ScZr2Co (space group Pnma), (121)-oriented surface, spin-unpolarized by r²SCAN => γ_surf 1.74 J/m^2
Mo12CrSi23 (space group P1) by r²SCAN => maximum magnetic moment on an individual atom 2.92 μ_B, volume magnetization μ_0M 0.07 T, absolute spin polarisation at the Fermi level 38 %, energy by which FM order is favored over the best competing order 6 meV per magnetic atom
Hf3C2Sb (space group P63/mmc), (0001) surface by r²SCAN => γ_surf 1.40 J/m^2
WSiO5 (space group C2/c) by r²SCAN => density 5.51 g/cc, E_compound − E_competing phases 62 meV atom⁻¹, cohesive energy 6.39 eV atom⁻¹
Gd2BeSi3 (space group Fmmm) by r²SCAN => density 6.16 g/cc, E_compound − E_competing phases -8 meV atom⁻¹, cohesive energy 5.01 eV atom⁻¹, Fermi-level density of states 0.22 per eV per atom
Pd13S2 (space group P-1), (001)-oriented surface by r²SCAN => ΔE_H* (r2SCAN) -0.55 eV, ΔE_ads(CO) at the r²SCAN level -1.943 eV, ΔE(H*) − ΔE(CO*) computed with r2SCAN 1.40 eV
Ti2CrB2 (space group P4/mbm) by r²SCAN => density 5.23 g/cc, E_compound − E_competing phases 42 meV atom⁻¹, cohesive energy 5.72 eV atom⁻¹, Fermi-level density of states 0.41 per eV per atom
UOs2 (space group P6_3/mmc) by r²SCAN => maximum magnetic moment on an individual atom 1.81 μ_B, volume magnetization μ_0M 0.38 T, absolute spin polarisation at the Fermi level 12 %, energy by which FM order is favored over the best competing order 31 meV per magnetic atom